Calculated properties

Calculations on Hf-site Ga near the a-HfO<sub>2</sub>/a-InGaZn<sub>4</sub>O<sub>7</sub> interface (2.1 Å into the amorphous HfO2 from interface 2, at a site bonded to 8 O) with HISS (remark: one site in one model; involves a charge at which the stack's own anions bond to each other; the same calculation in HSE06 missed its lab check) yield a thermodynamic charge-state transition energy (+2/+1) measured from the valence band top of amorphous InGaZn<sub>4</sub>O<sub>7</sub> of 1.56 eV and a thermodynamic charge-state transition energy (+1/-1) measured from the valence band top of amorphous InGaZn<sub>4</sub>O<sub>7</sub> of 2.34 eV.